Simulation summary

crystal & symmetry & case & functional & remark & γ$_{surf}$ [J m-2] \\
\hline
Rh$_5$Ge$_2$Si & #55 & (100) face, 13.4 Å film & HSE06 & doubtful: it includes the strain energy of another functional's geometry & 1.82 \\
NbRh & #51 & (100) face, 20.4 Å film & HSE06 & doubtful: it includes the strain energy of another functional's geometry & 2.22 \\